DFT results

bare Cu(111) slab, reaction ethanedithiol → C2H5S2* + H* (by S-H scission; ethanedithiol = 1,2-ethanedithiol), at a gas pressure of 10 Pa, in a 0.88 nm² simulation cell by transition-state theory on rev-vdW-DF2//r²SCAN+rVV10 (remark: this method missed its lab check on sticking probabilities) -> Ea(from adsorbed state, 250 °C) in the Arrhenius rate law 0.24 eV, log10 of the surface reaction rate constant relative to the adsorbed state, k in s⁻¹, T = 250 °C 10.5, common logarithm of the rate coefficient for the reverse process (per second) at 250 °C 3.8, log10 of the reaction probability at 250 °C 0.0
a-InGaZnO (In:Ga:Zn = 2:2:1), O atom (bonded to 1 In, 1 Ga and 1 Zn; 2.99 Å from the defect) at interstitial H (charge -1; as a hydroxyl; nearest metals Ga at 2.3 Å, In at 2.5 Å, In at 2.7 Å, In at 2.9 Å and Zn at 3.2 Å) by DFT-r2SCAN (remark: such values missed their lab check; a learned potential made the glass; metals trap two of the electrons, and in HSE06 such forms are almost never as stable as charge +1) -> oxygen-17 quadrupolar coupling C_Q 3.96 MHz, quadrupolar asymmetry parameter ηQ 0.49
reaction Si2H6* → 2 SiH3* on Si-terminated C54-TiSi2(111) precovered with 4.4 CH3CH(CH3)O per nm², lateral cell area: 1.36 nm² by RPBE//rev-vdW-DF2 (remark: not checked against measurements; the surface itself rearranges; the layer rearranges into a lower form than its reference; an adsorbed state may be short-lived; the layer has a lower arrangement that the search missed; the search may have missed a lower arrangement of the layer) -> energy change of the surface reaction, each species adsorbed on its own 1.98 eV
isolated slab with 6 metal-atom layers built from bulk P21/c ZrO₂ in the (100) orientation, 1 O replaced by 2 F apiece on each surface per 28 Å² cell by r²SCAN on r²SCAN+rVV10 geometries (remark: not checked against measurements) -> surface energy γ (mean of both faces, relative to the crystal and free HF and H2O at 0 K) 0.31 J m-2, E − E_ref (ref.: bulk monoclinic P21/c with isolated HF and H₂O at 0 K) 88.8 meV per cation, total-energy change per oxygen atom of the bare film replaced by 2 F, with uptake of HF and release of H₂O (exothermic if negative) -2.459 eV, magnitude of the vacuum-level offset between the two faces 0.01 eV
solid CH8BN (SMILES [BH3-][NH2+]C), molecular crystal, space group Pnma, 4 formula units per primitive cell by r²SCAN-D4//rev-vdW-DF2 (remark: the same calculation in rev-vdW-DF2 missed its lab check on differences between like compounds; melting and decomposition are ignored) -> log10(p_vap/Pa) at 25 °C -0.3, log10(p_vap/Pa) at 50 °C 0.8, log10(p_vap/Pa) at 100 °C 2.6, log10(p_vap/Pa) at 150 °C 3.9, sublimation temperature T_sub at a vapour pressure of 1 mmHg 359 K
Si-doped m-HfO₂ (P21/c), 6.25 cat% Si, epitaxially strained to the (111) plane of the polar phase at 0% biaxial strain, in its own lowest-energy orientation, single Hf₃₀Si₂O₆₄ SQS by r²SCAN+rVV10 (remark: the monoclinic phase is strongly distorted) -> Z*(Si), mean 4.13 e, Z*(Hf), mean 5.18 e, Z*(O), mean -2.56 e
H-covered GaN(0001) surface, reaction Mg(C5H5)2(g) + H* → MgC5H5* + C5H6(g) (exchange with a surface group; the molecule's C atom bonds to the surface group's H atom, and the rest of the molecule stays on the surface) at a surface Ga atom, 0.75 ML H coverage, 1.05 nm² surface cell by HSE06-D3(BJ)//r²SCAN+rVV10 (remark: not checked against measurements; other bonds change too) -> ΔE_ads before reaction (negative if bound) -1.31 eV, energy of reaction between isolated reactants and isolated products 0.65 eV, energy of the adsorbed products relative to the separated reactants, before desorption -0.21 eV, E_des (product) 0.85 eV
N dangling bond (backed by two Si) with added H near the interface of SiO2 on Si3N4, 6.6 Å from interface 2 on the amorphous Si₃N₄ side by DFT-r2SCAN (remark: one site in one model; a lower structure may be missing; not checked against measurements) -> passivation reaction energy at the midgap Fermi level of amorphous Si₃N₄, chemical potential set by H₂ molecules (negative if exothermic) -1.43 eV
isolated neutral H–Ta atom pair, lowest state found, E(AB) − E(A) − E(B) by scalar-relativistic MP2 (remark: not checked against measurements; lacks spin-orbit coupling, which matters here) -> pair interaction energy at an interatomic distance of 0.45 Å 172.7 eV, pair interaction energy at an interatomic distance of 0.5 Å 127.3 eV, pair interaction energy at an interatomic distance of 0.6 Å 71.24 eV, pair interaction energy at an interatomic distance of 0.7 Å 41.21 eV, pair interaction energy at an interatomic distance of 0.8 Å 24.26 eV, pair interaction energy at an interatomic distance of 0.9 Å 14.18 eV
ZnInGaO4 [R3m], Na on Ga's site by DD-RSH-CAM -> ZPL (e⁻ capture at q = -1) 1.68 eV, Franck–Condon shift for electron capture at charge -1 1.27 eV, average phonon energy for electron capture in charge state -1 44 meV, HR factor S, lower limit (e⁻ capture, charge state -1) 28.7, classical electron capture barrier ΔEb (initial charge -1) 0.03 eV
hydroxylated α-Al₂O₃(0001) surface with 15.3 bridging OH groups per nm², band of the O-H stretch of OH bonded to Mo (one mode per cell) at the reacting site after the step O-MoF5* + H2O → O-MoF4(OH)* + HF (earlier: MoF6 binds at O-H and loses F as HF), A_cell = 1.4 nm² by DFT-PBEsol (remark: not checked against measurements; the product may have lower forms; rough, from few k-points) -> IR band intensity per simulation cell (sum over both field directions parallel to the surface) 87 km/mol
shorted KNbO₃-based FeCAP (P4mm phase, (001) orientation) with Au(001) electrodes, 17 cation planes thick, ending in KO, fcc Au strained to fit the film, abrupt single-domain model, planes counted from the interface that the polarization points away from by r²SCAN+rVV10 (remark: not checked against measurements) -> layer-averaged cation Bader charge (cation layer 1) 0.81 e, layer-averaged cation Bader charge (cation layer 2) 2.85 e, layer-averaged cation Bader charge (cation layer 3) 0.83 e, layer-averaged cation Bader charge (cation layer 4) 2.86 e, layer-averaged cation Bader charge (cation layer 5) 0.83 e, layer-averaged cation Bader charge (cation layer 6) 2.86 e
carbon (C) [Fd3̄m, No. 227], C recoil, struck atom bonded to 4 C, 35.7 eV transferred, single event, 184 atoms per cell, 0 K, initial momentum along [-1 0.19 0], 47° off the direction to a bonded atom, C lying 3.5 Å downrange at a lateral offset of 0.7 Å by r²SCAN molecular dynamics -> potential energy relative to the perfect crystal at 2.41 fs 6.37 eV, potential energy relative to the perfect crystal at 3.47 fs 10.62 eV, potential energy relative to the perfect crystal at 5.24 fs 15.24 eV, potential energy relative to the perfect crystal at 7.22 fs 17.87 eV, potential energy relative to the perfect crystal at 11.22 fs 26.15 eV, potential energy relative to the perfect crystal at 16.85 fs 27.27 eV
FeSi-type ruthenium monosilicide, F in an interstitial position (Fᵢ), best-case growth conditions for incorporation, μ_F = -3.91 eV with the elemental standard state as zero by r²SCAN with HSE06 band edges (remark: an unsure finite-size correction; a lower state may be missing; not checked against measurements) -> formation energy at the VBM for charge state +1 5.08 eV, formation energy at the VBM for charge state 0 5.70 eV, defect formation energy at mid-gap 5.45 eV
the gas-phase dissociative ionization e⁻ + CF3OCF3 → CF3OCF2⁺ + F + 2 e⁻, parent molecule: bis(trifluoromethyl) ether by B2GP-PLYP-D3(BJ)//ωB97X-D3(BJ) (remark: this method's mean absolute error is over its lab check's limit) -> thermodynamic energy threshold E_thr at 0 K 13.41 eV
a-SiOCN containing 11 at.% H (Si₄₀O₄₀N₁₈C₁₀H₁₄ cell), reaction Si-N + H2O → Si-OH + H-N of one molecule with one Si-N bond, lowest identified by screening such bonds by PBE0-D3(BJ) on r²SCAN+rVV10 geometries (remark: the same calculation in r2SCAN+rVV10 missed its lab check on reaction energies; the glass is a bond-switching model) -> net reaction energy E_rxn (reference: molecule in vacuum and empty glass matrix, negative values favorable) -1.47 eV
the reactant complex of the gas-phase abstraction HfI4 + H → HfI3 + HI, doublet by PBE0-D3(BJ)//ωB97X-D3(BJ) (remark: not checked against measurements; strong spin-orbit coupling is left out) -> enthalpy at 298 K with respect to the infinitely separated reactants -37.2 kJ/mol
perovskite-type SrTiO₃, (111) film clamped to the lattice of SrIrO3, space group Cc, pseudocubic axes a ≤ b ≤ c, single domain at 0 K and fixed strain by r²SCAN+rVV10 with PBEsol's Born charges and ε∞ (remark: this method missed its lab check; functionals disagree on how polar it is; seems to include a switch that may be irreversible; the cell is polar, so this may be a frozen ferroelectric's response; omits the quantum motion that keeps real SrTiO3 non-polar) -> large-signal out-of-plane permittivity over ±1 MV/cm 334, out-of-plane induced polarization at 1 MV/cm (stiffer sense) 23.92 μC/cm2, capacitive energy density at 1 MV/cm (E ⊥ film plane, stiffer bias direction) 6.94 J/cm³
Lu₃Os [Pnma, No. 62], r2SCAN-optimized geometry with lattice parameters c < a < b by LAK + Boltzmann transport with a constant mean free path (remark: the same calculation in r2SCAN missed its lab check) -> ordinary low-field Hall coefficient RH for B ∥ a at 295 K (negative for electrons) -5.88 ×10⁻¹⁰ m³/C, ordinary low-field Hall coefficient RH for B ∥ b at 295 K (negative for electrons) -14.8 ×10⁻¹⁰ m³/C, RH (ordinary, B → 0, B ∥ c, T = 295 K, negative if electron-like) -3.56 ×10⁻¹⁰ m³/C, orientationally averaged weak-field ordinary Hall coefficient at 295 K -8.09 ×10⁻¹⁰ m³/C
ligand dissociation over Si-terminated CoSi₂(111) (*Co(CH₃CH(CH₃)NCHCNCH(CH₃)CH₃) → *Co + *CH₃CH(CH₃)NCHCNCH(CH₃)CH₃) by RPBE//rev-vdW-DF2 (remark: this method puts whole depositions too far uphill) -> energy change of the surface reaction, each species adsorbed on its own 0.13 eV
breakup of the loosely bound anionic complex SiF₂(NH₃)⁻ into free F⁻ and neutral SiF(NH₃) in vacuum by ωB97M-V//ωB97X-D3(BJ) (remark: not checked against measurements; the ion is at best metastable; a dipole-bound anion wouldn't show in this basis) -> energy change on dissociation at 0 K 3.05 eV
gaseous BI2⁻, singlet, anion of: boron diiodide by ωB97X-D3(BJ) -> zero point energy (ZPE) 0.055 eV
pristine (010) facet of Pnma NiSi (smallest lattice constant b), Si atom (in Cl4Si2; bonded to 2 Cl and Si, and to Si of the surface) of reacted Si2Cl6 (split into Cl4Si2 (on Ni and Si) and 2 × Cl (on Si)), adsorbed at an areal density of 0.89/nm² by r²SCAN on r²SCAN+rVV10 geometries (remark: the thin slab distorts; the surface is metastable, as it has a lower form; other products may be lower) -> Si Bader charge (ground state) 0.97 e, final-state Bader charge of Si, including the core-hole charge 0.22 e, change in adsorbate Bader electron population from the ground state to the core-hole state (overestimates electron transfer) 1.10
4H-silicon carbide, C-site Ti (Ti_{C}), 4H phase, 1×10²⁰ cm⁻³ of off-center Ti_C(h) in the +2 charge state, akin to a vacancy-interstitial complex, 300 K, BTE-RTA without electron-phonon scattering by PBEsol (partly with r²SCAN force constants) + T-matrix and Boltzmann transport (remark: the same calculation in r2SCAN missed its lab check on dopants that give free carriers; the defect's scattering is probably a little low; from a small supercell, whose images affect the defect strongly) -> frequency below which phonons carry 50% of the heat 2.3 THz, phonon MFP at 50% thermal conductivity accumulation 1900 nm
O vacancy near the nitrided SiO₂/4H-SiC interface (polar faces), depth 3.9 Å in a-SiO₂ from interface 1, Si-face 4H-SiC(0001)/nitrided SiO₂, site bound to 2 Si by DFT-HSE06 (remark: one site in one model; this method missed its lab check) -> defect effective U parameter centered on charge state 0 3.46 eV
aqueous cleavage of the Ge-O bond of Ge(GeH3)3-OH (a cluster model of germanium) by HF with H3O⁺, 3 additional explicit water molecules, 1 M preassociated etchant, associative pathway by r²SCAN-D4/SMD//B3LYP-D4 (remark: this method missed its lab check) -> reactant-complex free energy at 25 °C, referenced to the free reactants 9.4 kJ/mol, ΔG at 25 °C from the separated reactants to the first transition state (Ge–F bond formation with hydrogen transfer) 19.7 kJ/mol, ΔG of the adduct intermediate with respect to the separate reactants at 25 °C 13.2 kJ/mol, relative Gibbs energy of TS2 (Ge-O cleavage and H transfer, 25 °C, separated reactants = 0) 12.6 kJ/mol, product-complex free energy at 25 °C, referenced to the free reactants -1.8 kJ/mol
pyridine adsorbed on Si(100)-(2×1), with one OH and one H on each dimer, and every OH on the same side of the row, coverage 0.85 per nm², intact by r²SCAN+rVV10 (remark: not checked against measurements) -> E_ads (negative for stable adsorption) -0.70 eV
surface reaction AlHCl_ads → AlCl_ads + H_ads on single-crystal Co(0001) by harmonic transition-state theory on r²SCAN+rVV10//rev-vdW-DF2 (remark: the same calculation in rev-vdW-DF2 missed its lab check on barriers; the saddle is mainly another motion than the bond's breaking) -> base-10 logarithm of the forward reaction rate constant in s⁻¹ at 200 °C 10.5, base-10 logarithm of the forward reaction rate constant in s⁻¹ at 300 °C 10.8, base-10 logarithm of the forward reaction rate constant in s⁻¹ at 400 °C 11.1, log10 of the backward rate constant in site⁻¹ s⁻¹ at 300 °C and unit coverages 3.5
gaseous Rh(CO)(N2)⁺, triplet, cation of: carbonyl(dinitrogen)rhodium by PBE0-D3(BJ)//ωB97X-D3(BJ) (remark: the singlet is spin-contaminated, so the true gap may differ much) -> singlet–triplet electronic energy gap (ES − ET) 0.19 eV
isolated neutral Kr–Tc atom pair, energetically lowest electronic state obtained by scalar-relativistic r²SCAN -> highest occupied orbital eigenvalue εH at 2.2 Å -3.78 eV, highest occupied orbital eigenvalue εH at 2.4 Å -3.61 eV, highest occupied orbital eigenvalue εH at 2.6 Å -3.47 eV, highest occupied orbital eigenvalue εH at 2.8 Å -3.42 eV, highest occupied orbital eigenvalue εH at 3 Å -3.42 eV
ionizing electron–Rh(CO)₃(NO) collision in the gas phase that yields the Rh(CO)₃ cation, a neutral NO fragment and 2 free electrons by r²SCAN-D4//ωB97X-D3(BJ) (remark: not checked against measurements) -> thermodynamic energy threshold E_thr at 0 K 9.66 eV
vanadium on W's site in free-standing monolayer WSe2 (2H) under 2% biaxial compression by r²SCAN+rVV10 (remark: not checked against measurements) -> neutral formation energy from bcc V and bcc W -0.31 eV